Simulation summary

Compound  Symmetry  Case  Functional  Remark  Result
Ca2MnI6  P-31m  at 2 gigapascals  rev-vdW-DF2  -  calculated Eg 1.50 eV
RbTlLi2Cd2Te4  C222  -  HSE06  -  cell volume per atom 31.7 Å³/atom
Ti5W4Ir  P4/mmm  -  PBEsol  -  calculated Eg 0.00 eV
SrIr2P2  I4/mmm  -  PBEsol  -  D(E) averaged from about 0.2 eV below to about 0.2 eV above EF 0.383 states/eV per atom
Ta2Nb2CN3  Cm  uniaxial [100] strain of -1%  r²SCAN  -  a-axis length 12.10 angstrom; unit-cell parameter b 3.002 angstrom; length of lattice vector c 5.184 angstrom; D_calc 11.68 g/cc; mean nearest-neighbor separation 2.190 angstrom; smallest first-neighbour distance of tantalum 2.182 angstrom
LaCe2Fe3Ge9  Fmm2  biaxially strained by +1% in the (001) plane  HSE06  -  D(E) averaged from about 0.4 eV below to about 0.4 eV above EF 0.449 states/eV per atom
HgIrF6  R-3  -  PBEsol  without LO-TO splitting  maximum zone-center phonon frequency (no LO-TO splitting) 568 1/cm
Ba2NiGe2O7  P-421m  -  r²SCAN  -  maximum spin magnetic moment on a single atom 1.632 μB